Simulation summary

the tetragonal Pt7Ga2Sn (100) surface (I4/mmm) (6.1 Å film) was studied in mBEEF (remark: doubtful: it includes the strain energy of another functional's geometry), where its surface energy per unit area equals 1.62 J m-2.
Within DFT (PBEsol), the monoclinic K3BAs2 (110) surface (C2/c) (19.0 Å film) is found to have a surface energy per unit area of 0.24 J m-2.
Within DFT (PBEsol), the tetragonal Al2BP2As (100) surface (I-4m2) (5.5 Å film) is found to have a surface energy per unit area of 0.96 J m-2.
Within r2SCAN meta-GGA, the (010) surface of PuCoC2 (Amm2) (6.7 Å film) (remark: doubtful: it includes the strain energy of another functional's geometry) is found to have a surface energy per unit area of 2.32 J m-2.
Within r2SCAN meta-GGA, the (10-10) surface of La3CrAl3Ge2 (P-62m) (12.4 Å film) is found to have a surface energy per unit area of 1.06 J m-2.
Within r2SCAN meta-GGA, the (0001) surface of CrRh3 (P63/mmc) (4.2 Å film) (remark: doubtful) is found to have a surface energy per unit area of 2.08 J m-2.
Within r2SCAN+rVV10, the (110) surface of ZrTiO4 (I41md) (9.4 Å film) is found to have a surface energy per unit area of 1.25 J m-2.
the tetragonal Sc3Ir2Zn (101) surface (P4/mmm) (6.1 Å film) was studied in HSE06 hybrid DFT (remark: doubtful: it includes the strain energy of another functional's geometry), where its surface energy per unit area equals 2.06 J m-2.